1. Zn at the Σ5 (310)[001] symmetric tilt grain boundary in fcc Cu, one solute atom per 0.81 nm²: r²SCAN (remark: not checked against measurements) solute energy at the fracture surface, left in place after cleavage, relative to substitutional solution in bulk Cu (negative = segregates) -0.25 eV